DFT results

Crystal	Symmetry	Method	Result	measured
Rb4GeP4S12	#15	GGA-PBEsol	unit-cell parameter a 12.227 Å; lattice parameter b 8.101 Å; cell parameter along the c axis 23.580 Å; crystallographic angle β 100.38 °	-
joegoldsteinite (manganese thiochromite)	-	PBE0	unit-cell parameter a 10.149 Å	a = 10.11 Å (spinel)